Calculated properties

When Mo(CO)6 adsorbed on hydroxyl-covered (1̄11) face of monoclinic-phase HfO₂ with 2.3 singly coordinated and 2.3 bridging OH species per nm² (1.31 nm² cell) is calculated with r2SCAN+rVV10, the minimum O(molecule)–Hf(surface) distance is 2.56 angstrom and the net Bader charge of the adsorbed molecule is -0.02 e.